First-principles data

According to PBEsol+D3(BJ), a La_Ba center in Ba₂SrO₃ (space group P3̄m1) (doped with 12.5% lanthanum) (remark: doubtful) has a net spin moment of the cell of 0.086 μB and a largest spin moment on one atom of 0.013 μB.
At the DFT (LDA) level, vanadium replacing Hf (next to 3 S and 3 Se) in Hf₂ZrS₅Se (space group P3m1) (doped with 12.5% vanadium) shows a net spin moment of the cell of 1 μB and a largest spin moment on one atom of 1.185 μB.
At the DFT-PBEsol level, a neutral Co-on-Ta antisite in L12 TaCo3 (space group Pm-3m) (32-atom cell) shows a net spin moment of the cell of 17.32 μB and a largest spin moment on one atom of 1.889 μB.
According to DFT-PBEsol, a neutral Sb vacancy in B2AsSb (space group R3m) (28-atom cell) has a net spin moment of the cell of 0.999 μB and a largest spin moment on one atom of 0.299 μB.
At the DFT-PBEsol level, a Te_Hg (q = 0) center (site 1 of 2) in ZnCd₂Hg₃S₃Te₃ (space group Cm) (36-site supercell) shows a net spin moment of the cell of 0.094 μB and a largest spin moment on one atom of 0.020 μB.
At the PBE+D3(BJ) level, a V_N (q = 0) center (site 2 of 2) in Si₄N₄SeO (space group Cm) (30-site supercell) shows a net spin moment of the cell of 1 μB and a largest spin moment on one atom of 0.379 μB.
According to DFT-PBEsol, vanadium replacing Zr in Ba₂HfZrO₆ (space group Fm3̄m) (doped with 25% vanadium) has a net spin moment of the cell of 1 μB and a largest spin moment on one atom of 1.040 μB.
According to DFT-PBE, a N_O center (6-fold site) in Na₃BiO₄ (space group Cmmm) ((001) biaxial strain ε_∥ = -0.8% (ordered-cell indexing), 25% N) has a net spin moment of the cell of 1 μB and a largest spin moment on one atom of 0.522 μB.
At the DFT-PBEsol level, a V_N (q = 0) center (site 1 of 3) in GaAl₅N₆ (space group P31m) (36-site supercell) (remark: doubtful: the moment doesn't fit the electron count, so bands are partly filled on this k-mesh) shows a net spin moment of the cell of 0.851 μB and a largest spin moment on one atom of 0.159 μB.
At the DFT-r2SCAN level, In substituting for Zn in Mg3ZnO4 (space group P3m1) (1 in 4) (remark: doubtful) shows a net spin moment of the cell of 0.124 μB and a largest spin moment on one atom of 0.020 μB.
At the DFT-r2SCAN level, a neutral B vacancy in Al3BN4 (space group Cmc21) (32-atom cell) shows a net spin moment of the cell of 3 μB and a largest spin moment on one atom of 0.440 μB.
According to DFT (LDA), B incorporated on the Zn sublattice (site 3 of 3) in trigonal Hg$_{3}$Zn$_{3}$S$_{5}$Se (space group P3m1, No. 156) (1 in 9) (remark: doubtful: the moment doesn't fit the electron count, so bands are partly filled on this k-mesh) has a net spin moment of the cell of 0.524 μB and a largest spin moment on one atom of 0.046 μB.
According to DFT-r2SCAN, a Sn_S (q = 0) center (next to 3 Sn) in HfSnS₂Se₂ (space group P3m1) (24-site supercell) (remark: doubtful) has a net spin moment of the cell of 0.445 μB and a largest spin moment on one atom of 0.103 μB.
At the DFT-PBE level, an I_S center in HfSSe (space group P3̄m1) (substituted fraction x = 1/8) (remark: doubtful) shows a net spin moment of the cell of 0.000 μB and a largest spin moment on one atom of 0.000 μB.
According to DFT-PBE, C substituting for N (next to 2 Ge and 1 Si) in Ge3Si3N8 (space group P-6) (1 in 16) has a net spin moment of the cell of 1 μB and a largest spin moment on one atom of 0.236 μB.
At the DFT-r2SCAN level, a V_In (q = 0) center in InGa₃N₄ (space group P3m1) (32-site supercell) (remark: doubtful) shows a net spin moment of the cell of 2.999 μB.
At the DFT-r2SCAN level, a B_C center in B3 titanium carbide (substituted fraction x = 1/16) shows a net spin moment of the cell of 0.995 μB and a largest spin moment on one atom of 0.210 μB.
At the DFT-r2SCAN level, a V_P (q = 0) center (site 2 of 5) in In₄AlP₅ (space group Cm) (30-site supercell) (remark: doubtful: the moment doesn't fit the electron count, so bands are partly filled on this k-mesh) shows a net spin moment of the cell of 0.625 μB and a largest spin moment on one atom of 0.056 μB.
According to rSCAN, a V_P (q = 0) center (next to 3 Al and 1 Ga) in Al₇GaP₄As₄ (space group Pmm2) (32-site supercell) (remark: doubtful) has a net spin moment of the cell of 0.969 μB.
At the DFT-PBE level, a neutral Ba vacancy in matlockite-type BaFCl (space group P4/nmm) (24-atom cell) shows a net spin moment of the cell of 2 μB and a largest spin moment on one atom of 0.243 μB.
At the DFT-PBE level, a Nb_Na (q = 0) center in ilmenite sodium niobate (40-site supercell) shows a net spin moment of the cell of 2 μB and a largest spin moment on one atom of 1.155 μB.
According to DFT-PBE, a V_Al (q = 0) center (site 2 of 3) in GaAl₃O₆ (space group Cm) (30-site supercell) has a net spin moment of the cell of 2.997 μB and a largest spin moment on one atom of 0.424 μB.
At the DFT-PBE level, an Al_Si center (site 2 of 2) in YSi₂NbO₈ (space group I4̄) (substituted fraction x = 1/4) shows a net spin moment of the cell of 1 μB and a largest spin moment on one atom of 0.072 μB.
At the DFT-PBEsol level, a Mn_Cu center in stannite-type Cu₂ZnGeTe₄ (substituted fraction x = 1/8) (remark: doubtful: the moment doesn't fit the electron count, so bands are partly filled on this k-mesh) shows a net spin moment of the cell of 4.379 μB and a largest spin moment on one atom of 3.893 μB.
According to B3LYP, a neutral Sb vacancy in InGaAsSb (space group R3m) (28-atom cell) (remark: doubtful) has a net spin moment of the cell of 1 μB.
According to PBE+D3, a C_N center in willemite-II silicon nitride (substituted fraction x = 1/16) (remark: doubtful) has a net spin moment of the cell of 1 μB.
According to PBEsol+D3(BJ), a Se_Bi (q = 0) center in bismuth oxyselenide (Bi₂O₂Se) (space group I4/mmm) (25-site supercell) (remark: doubtful) has a net spin moment of the cell of 0.499 μB and a largest spin moment on one atom of 0.111 μB.
At the DFT (LDA) level, a Taᵢ (q = 0) center in TaNbO₅ (space group Pm) (28-site supercell) (remark: doubtful: the moment doesn't fit the electron count, so bands are partly filled on this k-mesh) shows a net spin moment of the cell of 0.799 μB and a largest spin moment on one atom of 0.200 μB.
According to PW91, P substituting for S (site 2 of 3) in Sn4S7Se (space group R3m) (1 in 14) (remark: doubtful) has a net spin moment of the cell of 1 μB and a largest spin moment on one atom of 0.394 μB.
At the DFT-PBEsol level, a neutral Cl vacancy in a sheet of CdCl2 (under +0.8% of biaxial strain in its plane, 36-atom cell) shows a net spin moment of the cell of 1 μB and a largest spin moment on one atom of 0.070 μB.
According to DFT-PBE, a V_Al (q = 0) center (14-fold site) in IrCo₂Ni₃Al₆ (space group I4/mmm) (24-site supercell) (remark: doubtful) has a net spin moment of the cell of 2.35 μB and a largest spin moment on one atom of 0.547 μB.
According to MS2, a Te_Cl center in H₄CoO₂Cl₂ (space group C2/m) (doped with 25% tellurium) has a net spin moment of the cell of 5 μB and a largest spin moment on one atom of 2.420 μB.